Simulation summary

Q: What does mBEEF give for tetragonal Zr3RuZn2 [P4/mmm]?
A: The density of electronic states g(E) within roughly 0.4 eV on either side of the Fermi level is 0.501 states/eV per atom.